Computed values

Calculations on gaseous SnHEt2 (name: diethylhydridotin) with PBE0-D3(BJ)//ωB97X-D3(BJ) (remark: not checked against measurements) yield a VIE of 7.27 eV, an adiabatic ionization potential of 6.48 eV, an EA_v of 0.96 eV, an adiabatic electron affinity (AEA) of 1.57 eV and a VDE of the anion of 1.94 eV.
With B2GP-PLYP-D3(BJ)//ωB97X-D3(BJ), we obtain for gaseous YEtCl2 (name: dichloro(ethyl)yttrium) (remark: not checked against measurements) a VIE of 8.92 eV, an adiabatic ionization potential of 8.01 eV, an EA_v of 0.69 eV, an adiabatic electron affinity (AEA) for forming the rearranged anion of 1.05 eV and a vertical detachment energy of the isomerized anion of 1.36 eV.
Calculations on gaseous Zr(OMe)4(CO) (name: carbonyltetramethoxozirconium) with ωB97M-V//ωB97X-D3(BJ) (remark: not checked against measurements) yield a VIE of 9.56 eV, an adiabatic ionization potential of 8.60 eV, an adiabatic electron affinity (AEA) of 0.34 eV and a VDE of the anion of 1.66 eV.
With PBE0-D3(BJ)//ωB97X-D3(BJ), we obtain for gaseous Ru(OMe) (name: methoxoruthenium) (remark: not checked against measurements) a VIE of 7.38 eV and an adiabatic ionization potential of 7.23 eV.
With PBE0-D3(BJ)//ωB97X-D3(BJ), we obtain for gaseous BMe2(OSiMe3) (name: dimethyl(trimethylsiloxy)borane) (remark: not checked against measurements) a VIE of 9.37 eV and an adiabatic ionization potential of 8.81 eV.
Calculations on gaseous Co(acac)2 (name: bis(acetylacetonato)cobalt) with ωB97M-V//ωB97X-D3(BJ) (remark: not checked against measurements; spin-contaminated) yield a VIE of 8.32 eV.
Calculations on gaseous MoO2Cl(OEt) (name: chloro(ethoxo)dioxomolybdenum) with ωB97M-V//ωB97X-D3(BJ) (remark: not checked against measurements) yield a VIE of 11.29 eV, an EA_v of 1.11 eV and an adiabatic electron affinity (AEA) of 2.08 eV.
Calculations on gaseous SiCl2(OH2) (name: aquadichlorosilicon) with B2GP-PLYP-D3(BJ)//ωB97X-D3(BJ) (remark: not checked against measurements) yield a VIE of 9.13 eV, an adiabatic ionization potential of 8.07 eV, an adiabatic electron affinity (AEA) with the anion as a loose complex of fragments of 1.15 eV and a vertical detachment energy of the anion (weakly bound fragments) of 1.82 eV.
With r2SCAN-D4//ωB97X-D3(BJ), we obtain for gaseous Ir(C5Me5)(cod) (name: (1,5-cyclooctadiene)(pentamethylcyclopentadienyl)iridium) (remark: not checked against measurements) a VIE of 6.40 eV and an adiabatic ionization potential of 6.06 eV.
With CCSD(T)//ωB97X-D3(BJ), we obtain for gaseous SiH3(Me-amd) (name: (N,N'-dimethylacetamidinato)silane) (remark: not checked against measurements) a VIE of 8.29 eV and a first adiabatic ionization energy (cation relaxes to a rearranged structure) of 7.33 eV.
With CCSD(T)//ωB97X-D3(BJ), we obtain for gaseous Zn(OH)2 (name: dihydroxozinc) (remark: not checked against measurements) a VIE of 11.36 eV, an adiabatic ionization potential of 10.98 eV, an adiabatic electron affinity (AEA) of 0.17 eV and a VDE of the anion of 1.38 eV.
Calculations on gaseous AlCl2(NH2) (name: amidodichloroaluminium) with ωB97M-V//ωB97X-D3(BJ) yield a VIE of 10.51 eV.